Computed values

In the lab, CoCr0.25Ga0.75 (alloy) at ambient pressure shows a saturation moment per atom of 0.35 μB (0 K, quenched, bulk magnetic measurements).
Q: What does HSE06 hybrid DFT give for CrCo4Ga3 [P4/mmm] (at 12 GPa)?
A: The total magnetic moment per atom is 0.62 μB per atom.

Q: What does DFT-LDA give for cubic intermetallic ScNi₄Li [F4̄3m] (on the lattice of ScNi4Cu)?
A: The near-Fermi-level density of states (DOS, window half-width ≈ 0.2 eV) is 0.871 states/eV per atom.

Task: estimate the HSE06 hybrid DFT result for tetragonal Al₄GaAs₂Sb₃ [I4̄m2] (-0.5% biaxial strain in the (001) plane).
Answer: volume 26.5 Å³ per atom

Task: estimate the PET-OMat-S (machine-learned potential) result for tetragonal NiCs₂BrCl₅ [I4mm] (+2.4% biaxial strain in the (001) plane).
Answer: strain energy Es 1.866 meV/atom and mean in-plane stress (negative in compression) 0.379 GPa

Q: What does r2SCAN meta-GGA give for orthorhombic Ga₄InAlAu₂La₂ [Pmm2]?
A: The incompressibility is 87 GPa.

Task: estimate the PET-MAD-S 1.6 (machine-learned potential) result for LaMgHfAs3 [P21/m] (remark: without LO-TO splitting).
Answer: highest Γ-point phonon frequency 341 1/cm

Task: estimate the r2SCAN meta-GGA result for orthorhombic intermetallic YPd [Cmcm].
Answer: transverse elastic wave velocity in the polycrystal 1.966 km/s and θD from the mean sound velocity 234.0 K

Q: What does PET-OMat-S (machine-learned potential) give for monoclinic intermetallic CoNi₄Cu₃ [P2/m] (+1% biaxial strain in the (001) plane)?
A: The strain energy Es is 2.436 meV/atom and the mean in-plane stress (negative in compression) is 3.404 GPa.